formula & symmetry & theory & remark & magnetization M [μB per atom] \\
\hline
pyrochlore terbium titanate & - & HSE06 & 4f moments left out & 0.0 \\
Tm$_{3}$Pd$_{8}$Sb$_{4}$ & Fm$\bar{3}$m & r²SCAN & 4f moments left out & 0.0 \\
La$_{24}$BiGa$_{7}$O$_{48}$ & Cm & r2SCANh & - & 0.0 \\
MnTi$_{2}$O$_{4}$ & I4$_{1}$/a & r2SCAN+U+rVV10 & the magnetic order is undecided & 0.4 \\